Crystal; Symmetry; Case; Theory; Remark; Surface energy [J/m2]
(001)-oriented Al3 Ir8 Li3 Sn5 Ta8 surface; Cm, No. 8; -; r2SCAN; may be polar; 2.35
(114)-oriented Be2 Ni5 Ta1 surface; P4/nmm, No. 129; non-spin-polarized; r2SCAN; -; 2.55
(110)-oriented C1 N4 Si2 surface; Aea2, No. 41; -; r2SCAN; perhaps lowered by a distortion; 1.47
LiCu3; P63/mmc; (0001) surface; r2SCAN; -; 1.23
(010)-oriented Fe2 Pd5 surface; C2/c, No. 15; -; r2SCAN; -; 1.58
(100)-oriented B1 C1 Nd1 Te1 surface; Cmce, No. 64; -; r²SCAN+rVV10; -; 0.20
(0001)-oriented C4 Hf2 Nb3 Sn2 surface; P-3m1, No. 164; -; r2SCAN; -; 0.19
(100)-oriented Ba2 Fe1 O6 Ta1 surface; P4/mmm, No. 123; -; r²SCAN+U; -; 1.15